Simulation summary

crystal & symmetry & system & method & remark & result \\
\hline
Rh4NiCu & P3m1 & - & r2SCAN meta-GGA & - & reflectance at 589 nm 70.60 %; refractive index at 589 nm 2.820; extinction coefficient at 589 nm 4.875; refractive index at 193 nm 0.907; extinction coefficient at 193 nm 2.014 \\
MgV4Co5 & P4/mmm, No. 123 & - & DFT (PBEsol) & - & reflectance at 589 nm 59.93 % \\
CdPbSeTe & P4/nmm, No. 129 & under 4 GPa pressure & MS-B86bl & doubtful & reflectance at 589 nm 54.90 %; refractive index at 589 nm 4.887; extinction coefficient at 589 nm 2.947 \\
CuGa2AsSe2 & I-4m2, No. 119 & - & DFT (PBEsol) & - & reflectance at 589 nm 32.84 %; refractive index at 589 nm 3.452; extinction coefficient at 589 nm 0.860; refractive index at 193 nm 1.632; extinction coefficient at 193 nm 2.537 \\
Ru6Al4SiGe & C2/m, No. 12 & - & r2SCAN meta-GGA & - & reflectance at 589 nm 24.75 %; refractive index at 589 nm 2.303; extinction coefficient at 589 nm 1.154; refractive index at 193 nm 2.579; extinction coefficient at 193 nm 1.149 \\
LiCoN & Pmn21, No. 31 & - & r2SCAN meta-GGA & - & reflectance at 589 nm 53.55 %; refractive index at 589 nm 3.173; extinction coefficient at 589 nm 3.148; refractive index at 193 nm 1.717; extinction coefficient at 193 nm 1.472 \\
PbMgSe2 & Pmmn & - & DSH & - & reflectance at 589 nm 34.00 %; refractive index at 589 nm 3.795; refractive index at 193 nm 1.709; extinction coefficient at 193 nm 1.661 \\
CdI2-type SiS2 & P-3m1, No. 164 & - & M05 & - & reflectance at 589 nm 19.20 %; refractive index at 589 nm 2.560; extinction coefficient at 589 nm 0.000; refractive index at 193 nm 3.802; extinction coefficient at 193 nm 1.161 \\
AuCu2GaS4 & I-42m, No. 121 & (001) biaxial strain, ε = +2% & r2SCAN meta-GGA & - & reflectance at 589 nm 3.084 %; refractive index at 589 nm 1.271; extinction coefficient at 589 nm 0.297; refractive index at 193 nm 2.076; extinction coefficient at 193 nm 1.432 \\
NbW4Mo5 & P4/mmm, No. 123 & - & DFT (PBEsol) & doubtful: two programs disagree under PBEsol & reflectance at 589 nm 52.33 %; refractive index at 589 nm 3.454; extinction coefficient at 589 nm 3.024; extinction coefficient at 193 nm 2.944 \\
Li8In & I4/mmm, No. 139 & with the lattice vectors of Li8Ag & r2SCAN meta-GGA & - & reflectance at 589 nm 83.63 %; refractive index at 589 nm 0.568; extinction coefficient at 589 nm 3.379; refractive index at 193 nm 0.506; extinction coefficient at 193 nm 1.184 \\
HNiO2 & Pmn21 & - & BEEF-vdW & - & reflectance at 589 nm 32.56 %; refractive index at 589 nm 2.659; extinction coefficient at 589 nm 1.544; refractive index at 193 nm 0.918; extinction coefficient at 193 nm 1.217 \\
YPd5Se & P4/mmm, No. 123 & with the lattice vectors of YPd5Te & DFT (PBEsol) & - & reflectance at 589 nm 53.80 %; refractive index at 589 nm 3.090; extinction coefficient at 589 nm 3.166; refractive index at 193 nm 1.430; extinction coefficient at 193 nm 1.845 \\
Si5Ge6C & P3m1, No. 156 & - & r2SCAN meta-GGA & - & reflectance at 589 nm 37.73 %; refractive index at 589 nm 4.145; extinction coefficient at 589 nm 0.392; refractive index at 193 nm 1.140; extinction coefficient at 193 nm 2.857 \\
ZnN & F-43m & - & DFT (PBEsol) & - & reflectance at 589 nm 87.69 %; refractive index at 589 nm 0.351; extinction coefficient at 589 nm 3.097; refractive index at 193 nm 2.242; extinction coefficient at 193 nm 0.468 \\
Ti3Ir2PdGaAl2 & Amm2 & - & LAK & - & reflectance at 589 nm 54.19 %; refractive index at 589 nm 3.499; extinction coefficient at 589 nm 3.211; refractive index at 193 nm 1.379; extinction coefficient at 193 nm 2.173 \\